Pt3Si (110) in C2/m, slab thickness = 4.5 Å by HISS -> calculated energy band gap 0.00 eV
SnO2 (tin dioxide) in P42/nmc by HSE12 -> calculated energy band gap 3.24 eV [measured: SnO2 (rutile, P42/mnm): band gap 3.62 eV (298 K)]
Ti4Nb3 in I4/mmm, (101) surface, 9.7 Å film by PBEsol -> calculated energy band gap 0.00 eV
LaNiSi2 in R-3m by r2SCAN -> calculated energy band gap 0.00 eV
Nb4V2Mo3 in P-3m1, (0001) surface, 16.3 Å film by LDA -> calculated energy band gap 0.00 eV
KMg2Cd2As3 in R-3m, (11-20) surface, 6.6 Å film by HSE06 -> calculated energy band gap 1.30 eV
Mg3La4Y (110) in P4/mmm, slab thickness = 10.9 Å by HSEsol -> calculated energy band gap 0.00 eV
TiVAl2, film, in (100) orientation,, approximately 8 Å in thickness, {110}-oriented in the parent tetragonal frame, thallium in place of the outermost aluminum by PBEsol -> calculated energy band gap 0.00 eV
Na4H4Cl5F3 in Cm by HSE06 -> calculated energy band gap 6.29 eV
CuGeNO in Pmc21, (010) surface, 13.5 Å film by HSE06 -> calculated energy band gap 2.05 eV
Nb2Co3Ir3 in Fmmm by r2SCAN -> calculated energy band gap 0.00 eV
TiNb3Ni4 in I4mm by HSE06 -> calculated energy band gap 0.00 eV
Mg4Cu5Zn in P4/mmm by HSE06 -> calculated energy band gap 0.00 eV
CrIr4, film, in (110) orientation,, thickness ≈ 8 Å, indexed as {210} in the underlying cubic cell, Co substituted for the outermost Ir by HSE06 -> calculated energy band gap 0.00 eV
W2RuNi, film, in (100) orientation,, approximately 8 Å in thickness, {110}-oriented with respect to the parent tetragonal axes by vdW-DF3-opt2 -> calculated energy band gap 0.00 eV
Pd6AuIn5 in Immm by PBEsol -> calculated energy band gap 0.00 eV